compound; space group; case; functional; theoretical band gap [eV]; lab value
(10-10) w-aluminum nitride surface; -; 8.1 Å film; HSE06@PBE; 3.84; bulk AlN (2H, P63mc): band gap = 6.2 eV (300 K)
TiNb; Cmmm; (100) surface, 9.8 Å film; revPBE+SOC; 0.00; -
(001) rock-salt lead selenide surface; -; 9.2 Å film; HSE06@PBE; 1.24; bulk PbSe (halite, Fm-3m): band gap = 0.26 eV (298 K)
AgCs5Se2S; Cm; -; PBE; 0.87; -
(010) ordered TaAs0.5P0.5 surface; Imm2; 8.6 Å film; PBE; 0.00; -
(10-10) VSc2N3 surface; P-3m1; 10.7 Å film; r2SCAN+D3(BJ); 0.00; -
(100) NiCoSi2 surface; P2_1; 4.5 Å film; PBE; 0.00; -
(11-20) ordered Ca0.5Ba0.5S surface; R-3m; 4.2 Å film; HSE06@PBE; 3.62; -